Simulation summary

An O atom (bonded to 2 In and 1 Ga at 1.89 to 2.19 Å) in amorphous indium gallium zinc oxide with an atomic ratio of In:Ga:Zn = 2:3:1 (pristine structure from quench run 6) was studied in HSE06 on r2SCAN geometries (remark: such values missed their lab check; a learned potential made the glass), where its ¹⁷O NMR quadrupolar coupling parameter C_Q equals -3.61 MHz.
Within HSE06 on r2SCAN geometries, an O atom (bonded to 4 In; 3.26 Å from the defect) at interstitial H (charge -1; as H on metal; nearest metals In at 1.8 Å, In at 1.9 Å, In at 2.9 Å, In at 3.0 Å and Ga at 3.7 Å) in In-Ga-O in the amorphous phase (In:Ga at. ratio 2:1) (remark: such values missed their lab check; a learned potential made the glass; usually not the lowest form at this charge) is found to have a ¹⁷O NMR quadrupolar coupling parameter C_Q of 3.63 MHz.
Within HSE06 on r2SCAN geometries, an O atom (bonded to 1 In and 2 Ga; 3.46 Å from the defect) at interstitial H (charge -1; as H on metal; nearest metals Ga at 1.5 Å, Ga at 2.8 Å, Ga at 3.0 Å, Ga at 3.3 Å and In at 3.4 Å) in amorphous In-Ga oxide (In:Ga = 1:2) (remark: such values missed their lab check; a learned potential made the glass; usually not the lowest form at this charge) is found to have a ¹⁷O NMR quadrupolar coupling parameter C_Q of 4.95 MHz.
An O atom (bonded to 4 In at 2.12 to 2.39 Å) in amorphous In-Zn oxide (In:Zn = 5:1) (defect-free, quenched sample 6) was studied in DFT-r2SCAN (remark: such values missed their lab check; a learned potential made the glass), where its ¹⁷O NMR quadrupolar coupling parameter C_Q equals 2.08 MHz and its asymmetry parameter η of the electric field gradient tensor equals 0.53.
Within DFT-r2SCAN, an O atom (bonded to 1 In and 2 Ga; 3.80 Å from the defect) at interstitial H (charge +1; as a hydroxyl; nearest metals Ga at 2.5 Å, Ga at 2.6 Å, In at 2.8 Å, Ga at 2.8 Å and Ga at 2.8 Å) in In-Ga-O in the amorphous phase (In:Ga at. ratio 1:5) (remark: such values missed their lab check; a learned potential made the glass; includes a lasting rearrangement of the glass) is found to have a ¹⁷O NMR quadrupolar coupling parameter C_Q of 4.97 MHz and an asymmetry parameter η of the electric field gradient tensor of 0.70.
An O atom (neighbours Ga at 1.77 Å (which has 4 O), Zn at 1.92 Å (4 O), Zn at 2.11 Å (4 O); 2.22 Å from the defect) at an O vacancy holding one H (charge +1; as H on metal; the missing O was bonded to 2 Ga and 2 Zn; nearest metals Zn at 1.8 Å, Ga at 1.9 Å, Ga at 2.4 Å, Zn at 2.4 Å and Ga at 3.5 Å) in amorphous indium gallium zinc oxide with an atomic ratio of In:Ga:Zn = 1:3:6 was studied in LAK on r2SCAN geometries (remark: such values missed their lab check; a learned potential made the glass), where its ¹⁷O NMR quadrupolar coupling parameter C_Q equals -3.93 MHz and its asymmetry parameter η of the electric field gradient tensor equals 0.77.
Within HSE06 on r2SCAN geometries, an O atom (bonded to 1 Ga and 3 Zn; 2.65 Å from the defect) at interstitial H (charge -1; as H on metal; nearest metals In at 1.8 Å, Zn at 2.0 Å, Ga at 2.7 Å, In at 2.8 Å and Zn at 2.9 Å) in amorphous In-Ga-Zn oxide (In:Ga:Zn = 3:1:2) (remark: such values missed their lab check; a learned potential made the glass; usually not the lowest form at this charge; includes a lasting rearrangement of the glass) is found to have a ¹⁷O NMR quadrupolar coupling parameter C_Q of 4.04 MHz.
Within DFT-r2SCAN, an O atom (bonded to 3 In and 1 Zn; 3.43 Å from the defect) at an O vacancy (charge 0; the missing O was bonded to 4 In; nearest metals In at 1.7 Å, In at 2.1 Å, In at 2.1 Å, In at 2.3 Å and Ga at 3.3 Å) in amorphous indium gallium zinc oxide with an atomic ratio of In:Ga:Zn = 3:2:1 (remark: such values missed their lab check; a learned potential made the glass) is found to have a ¹⁷O NMR quadrupolar coupling parameter C_Q of 1.14 MHz and an asymmetry parameter η of the electric field gradient tensor of 0.43.
Within HSE06 on r2SCAN geometries, an O atom (bonded to 1 In and 2 Zn; 3.46 Å from the defect) at an O vacancy with one H 2.8 Å away (charge -1; as H on metal; the missing O was bonded to 3 In; the metals nearest to the vacant site are In at 1.4 Å, Zn at 2.0 Å, Zn at 2.4 Å, In at 2.5 Å and Zn at 3.2 Å) in In-Zn-O in the amorphous phase (In:Zn at. ratio 2:1) (remark: such values missed their lab check; a learned potential made the glass; the structure isn't a minimum in HSE06; it may ionize in a larger cell; metals trap two of the electrons, and in HSE06 such forms are almost never as stable as charge +1) is found to have a ¹⁷O NMR quadrupolar coupling parameter C_Q of 4.90 MHz.
An O atom (bonded to 2 In and 1 Zn; to 2 In and 2 Zn without the defect; 2.89 Å from the defect) at an O vacancy holding two H (charge 0; as two H on metals; the missing O was bonded to 2 In and 2 Zn; nearest metals In at 2.1 Å, Zn at 2.3 Å, In at 2.4 Å, Zn at 2.6 Å and Zn at 3.7 Å) in amorphous In-Ga-Zn oxide (In:Ga:Zn = 5:1:3) was studied in LAK on r2SCAN geometries (remark: such values missed their lab check; a learned potential made the glass), where its ¹⁷O NMR quadrupolar coupling parameter C_Q equals 4.36 MHz.
An O atom (bonded to 2 Ga and 2 Zn; to 1 Ga and 2 Zn without the defect; 3.80 Å from the defect) at an O vacancy with one H 2.5 Å away (charge -1; as H on metal; the missing O was bonded to 2 Ga and 2 Zn; the metals nearest to the vacant site are Zn at 1.6 Å, Ga at 2.1 Å, Ga at 2.2 Å, Zn at 2.4 Å and Ga at 3.6 Å) in Ga-Zn-O in the amorphous phase (Ga:Zn at. ratio 2:1) was studied in HSE06 on r2SCAN geometries (remark: such values missed their lab check; a learned potential made the glass; metals trap two of the electrons), where its ¹⁷O NMR quadrupolar coupling parameter C_Q equals -3.34 MHz.
Within DFT-r2SCAN, an O atom (bonded to 3 Ga; to 2 Ga and 1 Zn without the defect; 1.64 Å from the defect) at an O vacancy with one H 3.9 Å away (charge -1; as H on metal; the missing O was bonded to 2 Ga and 1 Zn; the metals nearest to the vacant site are Ga at 1.3 Å, Ga at 2.1 Å, In at 2.1 Å, Ga at 3.3 Å and Ga at 3.4 Å) in amorphous In-Ga-Zn oxide (In:Ga:Zn = 1:2:1) (remark: such values missed their lab check; a learned potential made the glass; metals trap two of the electrons, and in HSE06 such forms are almost never as stable as charge +1) is found to have a ¹⁷O NMR quadrupolar coupling parameter C_Q of 6.19 MHz and an asymmetry parameter η of the electric field gradient tensor of 0.57.
An O atom (bonded to 2 In and 2 Zn; 3.93 Å from the defect) at interstitial H (charge +1; as a hydroxyl; nearest metals Zn at 2.4 Å, Zn at 2.4 Å, Zn at 2.6 Å, In at 2.6 Å and In at 2.9 Å) in In-Zn-O in the amorphous phase (In:Zn at. ratio 1:3) was studied in LAK on r2SCAN geometries (remark: such values missed their lab check; a learned potential made the glass), where its ¹⁷O NMR quadrupolar coupling parameter C_Q equals 2.14 MHz.
An O atom (bonded to 4 In; 3.71 Å from the defect) at an O vacancy with one H 2.3 Å away (charge -1; as H on metal; the missing O was bonded to 3 In; the metals nearest to the vacant site are In at 1.3 Å, In at 2.0 Å, In at 2.5 Å, In at 3.7 Å and In at 3.8 Å) in In-Ga-O in the amorphous phase (In:Ga at. ratio 3:1) was studied in HSE06 on r2SCAN geometries (remark: such values missed their lab check; a learned potential made the glass; the structure isn't a minimum in HSE06; it may ionize in a larger cell; metals trap two of the electrons, and in HSE06 such forms are almost never as stable as charge +1), where its ¹⁷O NMR quadrupolar coupling parameter C_Q equals 3.45 MHz.
An O atom (bonded to 1 In and 2 Ga; to 1 In and 3 Ga without the defect; 3.82 Å from the defect) at interstitial H (charge -1; as a hydroxyl; nearest metals Ga at 2.4 Å, In at 2.5 Å, In at 2.6 Å, Ga at 2.6 Å and Ga at 2.8 Å) in In-Ga-O in the amorphous phase (In:Ga at. ratio 1:1) was studied in DFT-r2SCAN (remark: such values missed their lab check; a learned potential made the glass; it may ionize in a larger cell; metals trap two of the electrons, and in HSE06 such forms are almost never as stable as charge +1; includes a lasting rearrangement of the glass), where its ¹⁷O NMR quadrupolar coupling parameter C_Q equals 5.03 MHz and its asymmetry parameter η of the electric field gradient tensor equals 0.09.
An O atom (bonded to 2 In and 2 Zn; 2.97 Å from the defect) at an O vacancy with one H 4.0 Å away (charge +1; as H on metal; the missing O was bonded to 1 In and 2 Zn; the metals nearest to the vacant site are Zn at 1.8 Å, In at 2.2 Å, Zn at 2.3 Å, In at 2.8 Å and Ga at 3.1 Å) in amorphous InGaZnO₄ generated with a cooling rate of 270 K/ps was studied in DFT-r2SCAN (remark: such values missed their lab check; a learned potential made the glass; includes a lasting rearrangement of the glass), where its ¹⁷O NMR quadrupolar coupling parameter C_Q equals 1.89 MHz and its asymmetry parameter η of the electric field gradient tensor equals 0.80.